Task: estimate the mBJ result for RbAlHf2O6 in P4/mmm, no. 123.
Answer: calculated energy band gap 4.8 eV